First-principles data

CuAuSn in F-43m by GAM => formation energy 0.2 eV per atom
ZrTiNi2Cu2In2 in P-4m2 by GGA-PBEsol => formation energy -0.3 eV per atom
In3BN4 in P-43m by HSE (remark: without LO-TO splitting) => top zone-centre optical mode 704 cm⁻¹
RhSn2 in I4/mcm, -1% biaxial strain in the (001) plane by MACE-MPA-0 (machine-learned potential) => strain energy 3.042 meV atom⁻¹, direction-averaged in-plane stress σip (positive for tension) -2.460 GPa
YAl2 in P6/mmm, -1% biaxial strain in the (0001) plane by DFT-LDA => lowest optical phonon frequency at Γ (imaginary shown as negative) 150.9 cm⁻¹
KTlS3 in Cmc21 by mTASK (remark: doubtful) => orientationally averaged effective hole mass (harmonic average) 1.483 m_0
ordered W0.5Mo0.5Se2 in Cm, at 4 GPa by PET-OMAD-S+D3(BJ) (machine-learned potential) (remark: without LO-TO splitting) => top zone-centre optical mode 353 cm⁻¹
MoAs2 in C2/m by DFT-LDA (remark: without LO-TO splitting) => top zone-centre optical mode 318 cm⁻¹
ordered Cs0.5K0.5Br in R-3m by GGA-PBEsol => lowest optical phonon frequency at Γ (imaginary shown as negative) 60.54 cm⁻¹, direction-averaged optical dielectric constant 2.661, orientationally averaged refractive index in the long-wavelength limit 1.631, birefringence Δn (ne − no) 0.009
1T-VTe2, -4.5% biaxial strain in the (0001) plane by rVV10 (remark: without LO-TO splitting) => top zone-centre optical mode 279 cm⁻¹
ordered Hg0.25Mg0.75Te in Amm2, -1% uniaxial strain along [001] by r²SCAN => lattice parameter a 4.625 Å, b 9.219 Å, cell length c 12.80 Å, density ρ 4.768 g/cm^3, ⟨dNN⟩ 2.801 Å, minimum first-shell distance around Hg 2.844 Å
IrPt in P4/mmm by HSE => computed Eg 0.0 eV
Pt3Pd in I4/mmm, +1.5% biaxial strain in the (001) plane by r²SCAN => strain component in the direction normal to (001) -2.297 %
NbCr2C2 in R-3m, +1.5% uniaxial strain along [1-100], other dimensions held by GGA-PBEsol => computed Eg 0.0 eV
Sr2Ni3 in Immm by r²SCAN => lowest optical phonon frequency at Γ (imaginary shown as negative) 92.49 cm⁻¹
RuIrNi2Si8 in P4/mmm by DFT-LDA => electronic density of states near the Fermi level (within about 0.4 eV) 0.277 states/eV per atom